Calculated properties

Q: What does PET-OMat-S (machine-learned potential) give for Ba$_2$NbMoO$_6$ in Fm$\bar{3}$m (at a pressure of 10 GPa) (remark: not the ground state)?
A: The volume per atom is 13.6 Å3/atom.

Q: What does r2SCAN meta-GGA give for Sc$_9$In$_3$N$_2$ in P$\bar{3}$m1?
A: The volume per atom is 19.3 Å3/atom.

Task: estimate the MACE-MPA-0 (machine-learned potential) result for Sc$_4$In$_2$AlN$_7$ in I4mm.
Answer: volume per atom 11.6 Å3/atom

Task: estimate the DFT (PBEsol) result for CrPt in P4/mmm (-1% strain applied along the [001] axis).
Answer: volume per atom 13.4 Å3/atom

Task: estimate the SevenNet-0 (machine-learned potential) result for YTeF in P63/mmc (+3.6% uniaxial strain along [11-20]).
Answer: volume per atom 25.2 Å3/atom

Task: estimate the MACE-MPA-0 (machine-learned potential) result for La$_3$CdO in Pm$\bar{3}$m.
Answer: volume per atom 25.8 Å3/atom

Q: What does HSE06 hybrid DFT give for ZnMn2TiO6 in R3 (+1.5% biaxial strain in the (0001) plane)?
A: The volume per atom is 10.4 Å3/atom.

Q: What does SevenNet-l3i5 (machine-learned potential) give for Rb$_3$SF in Pm$\bar{3}$m?
A: The volume per atom is 30.9 Å3/atom.